Computed values

With DFT-PBEsol, we obtain for NbRu (P4/mmm) (at 20 GPa) (remark: doubtful: the average over energy may be far from the value at the Fermi level itself, and can even change the other way) a density of states N(E) averaged over approximately E$_F$ ± 0.2 eV of 1.081 states/eV per atom.